Computed values

the reaction Al(CH3)3* → Al(CH3)2* + CH3* on Al-terminated RuAl(100) precovered with 2.5 (EtCp) per nm², 1.61 nm² cell by RPBE//rev-vdW-DF2 (remark: this method puts whole depositions too far uphill; the layer rearranges into a higher form than its reference, and a lower one may exist; an adsorbed state may be short-lived; the search may have missed a lower arrangement of the layer) → reaction energy E_rxn, non-interacting separate adsorbates 1.80 eV